- reaction Rh(cyclo[CH2CH2CHCHCH2CHCHCH])(Cp)* → Rh(Cp)* + cyclo[CH2CH2CHCHCH2CHCHCH]* on Rh(100): RPBE//rev-vdW-DF2 (remark: this method puts whole depositions too far uphill; an adsorbate's ring lies on the surface, and has nearly left its metal) surface reaction energy ΔE, each adsorbate in its own cell -1.12 eV